{"formula": "YC7", "sg": "C2/m", "xc": "r2SCAN", "total magnetic moment per atom [Bohr magnetons per atom]": 0.00}
{"formula": "Ga7AlSb4As4", "sg": "Pm", "case": "(41-2) face", "xc": "r2SCAN+rVV10", "γ_surf [J/m2]": 0.75}
{"formula": "Y2ThRu6", "sg": "C2/c", "xc": "r2SCAN", "density of states at the Fermi level [per eV per atom]": 0.89}
{"formula": "Sm2GeO5", "sg": "Pnma", "xc": "HSE06", "remark": "4f levels left out", "computed band gap [eV]": 5.21}
{"formula": "Lu2W3O12", "sg": "Pbcn", "case": "(100) surface", "xc": "r2SCAN", "E_vac − E_VBM [eV]": 8.29}
{"formula": "Ac2Ge2O7", "sg": "P21/c", "case": "temperature: 300", "xc": "r2SCAN", "proportion of heat-carrying phonon scattering due to four-phonon interactions in an r2SCAN BTE calculation at 300 K [%]": 6.6, "phonon MFP at 50% of cumulative κ_L at 300 K from the Boltzmann transport equation with r2SCAN [nm]": 23.2}
{"formula": "CsBaP", "sg": "Pbcn", "xc": "HSE06", "computed band gap [eV]": 1.96}
{"formula": "ScZrSb2", "sg": "Pmma", "case": "spin-orbit: if heavy", "xc": "the Boltzmann equation for a metal (on r2SCAN's electron-phonon coupling, with PBEsol's spin-orbit correction)", "r2SCAN electron-phonon resistivity at 300 K, SOC-corrected where applicable [μΩ cm]": 29.33, "phonon contribution to the resistivity at T = 300 K along the best-conducting axis [μΩ cm]": 20.39, "electrical resistivity anisotropy ratio (max/min)": 1.98, "conduction-electron mean free path at 300 K calculated with r2SCAN plus any correction for spin-orbit interaction [nm]": 8.4, "τ_Drude (300 K, r2SCAN, SOC-corrected where applicable) [fs]": 16.5, "r2SCAN square-wire resistivity ρ (w = 8 nm, T = 300 K, any SOC correction included) [μΩ cm]": 35.2}
{"formula": "Na2TaNbO4", "sg": "P-3m1", "xc": "Slack's formula on r2SCAN's elastic constants", "κ_L (Slack, 300 K) [W m⁻¹ K⁻¹]": 19.6}
{"formula": "La2FeN2", "sg": "I4/mmm", "xc": "r2SCAN", "ρ [g/cm³]": 6.82, "energy above the lowest-energy combination of other phases [meV atom⁻¹]": 26, "cohesive energy E_c [eV per atom]": 5.62, "density of states at the Fermi level [per eV per atom]": 0.22}
{"formula": "ZnGa2GeN4", "sg": "P-42m", "case": "temperature: 300", "xc": "Boltzmann equation in PET-MAD, on a structure that the potential relaxed and DFT didn't", "proportion of lattice thermal conductivity due to interband phonon tunnelling at 300 K (Boltzmann transport, machine-learned interatomic potential) [%]": 0.13, "relative contribution of four-phonon processes to the scattering of heat-carrying modes at 300 K, from the Boltzmann transport equation with a machine-learned potential [%]": 3.5, "phonon mean free path at 50% cumulative lattice thermal conductivity at 300 K (BTE, machine-learning potential) [nm]": 281.1, "lattice contribution to the a-axis thermal conductivity at 300 K (MLFF + BTE) [W m⁻¹ K⁻¹]": 92.81, "bb component of the lattice thermal conductivity tensor at 300 K (BTE with MLIP force constants) [W m⁻¹ K⁻¹]": 92.81, "phonon thermal conductivity along the c axis at 300 K from the BTE with an ML potential [W m⁻¹ K⁻¹]": 95.19}
{"formula": "VWTc2", "sg": "Fm-3m", "xc": "PBEsol", "ρ [g/cm³]": 12.60, "energy above the lowest-energy combination of other phases [meV atom⁻¹]": 12, "density of states at the Fermi level [per eV per atom]": 0.88}
{"formula": "Pb2Ru2O7", "sg": "Ima2", "xc": "r2SCAN", "ρ [g/cm³]": 8.48, "energy above the lowest-energy combination of other phases [meV atom⁻¹]": 19, "cohesive energy E_c [eV per atom]": 4.66}
{"formula": "InGeTe2", "sg": "R-3m", "case": "(11-26) face", "xc": "r2SCAN+rVV10", "γ_surf [J/m2]": 0.40}
{"formula": "W2Si3O12", "sg": "P213", "xc": "r2SCAN", "formation energy [eV per atom]": -2.62}
{"formula": "MoBO3", "sg": "R-3c", "case": "start: r²SCAN", "xc": "G0W0@r2SCAN", "fundamental gap from single-shot GW on top of r²SCAN [eV]": 3.27, "G0W0/r2SCAN lowest spin-allowed direct bandgap [eV]": 3.42, "splitting between majority- and minority-spin conduction band minima in r²SCAN-based G0W0 [eV]": 0.00, "energy separation between the spin-up and spin-down valence band maxima in single-shot GW starting from r2SCAN [eV]": 0.00}
{"formula": "B2AsP", "sg": "P-4m2", "case": "(112) face", "xc": "r2SCAN+rVV10", "E_vac − E_VBM [eV]": 5.55}
{"formula": "Be2Hf7O16", "sg": "Fm-3m", "xc": "r2SCAN", "total magnetic moment per atom [Bohr magnetons per atom]": 0.00}
{"formula": "KBiNb4O4F16", "sg": "Pnn2", "xc": "r2SCANh", "computed band gap [eV]": 5.75}
{"formula": "half-Heusler ScPtSb", "xc": "r2SCAN", "shear modulus [GPa]": 60, "tensile modulus [GPa]": 156}
{"formula": "PtSb2Te5", "sg": "R-3m", "xc": "r2SCAN+rVV10", "shear modulus [GPa]": 22, "tensile modulus [GPa]": 54}
{"formula": "Sc2PdGe3", "sg": "P63/mmc", "xc": "r2SCAN", "formation energy [eV per atom]": -0.69}
{"formula": "pyrochlore Sc2Si2O7", "sg": "Fd-3m", "xc": "r2SCAN0", "computed band gap [eV]": 6.85}
{"formula": "MgCdInAsSe2", "sg": "P63mc", "xc": "r2SCAN", "total magnetic moment per atom [Bohr magnetons per atom]": 0.00}
{"formula": "Ni11O12", "sg": "C2/m", "xc": "r2SCAN+U", "remark": "the magnetic order is undecided", "total magnetic moment per atom [Bohr magnetons per atom]": 0.09}
{"formula": "P4Se3", "sg": "R3m", "case": "temperature: 600, bands: hse06, carriers: holes, doping: 21", "xc": "perturbation theory (r2SCAN)", "high-frequency dielectric constant used as input to AMSET": 5.5}
{"formula": "Co3NiSi8", "sg": "Pm-3m", "xc": "r2SCAN", "hyperbolic bandwidth [eV]": 0.00, "C*_ab": 12, "perceptual lightness L*": 61, "a* value": -2, "yellowness (b*)": -12, "minimum plasma frequency over polarization directions [eV]": 5.96}
{"formula": "Cd2Sn2Sb3P", "sg": "C2", "xc": "r2SCAN+rVV10", "ρ [g/cm³]": 5.60, "energy above the lowest-energy combination of other phases [meV atom⁻¹]": 17, "cohesive energy E_c [eV per atom]": 2.75}
{"formula": "Mg3H4O", "sg": "P3m1", "case": "(01-13) face", "xc": "r2SCAN+rVV10", "γ_surf [J/m2]": 0.62}
{"formula": "CdSbP", "sg": "P41", "xc": "HSE06", "formation energy [eV per atom]": -0.06}
{"formula": "Li2GaAlSi2", "sg": "P-4m2", "case": "(201) face", "xc": "r2SCAN", "remark": "may be polar", "γ_surf [J/m2]": 0.90}
{"formula": "LiSi2C2", "sg": "R-3m", "xc": "HSE06 with spin-orbit coupling where it matters, at 300 K", "density of states effective mass of holes calculated with the HSE06 hybrid functional [m0]": 1.58}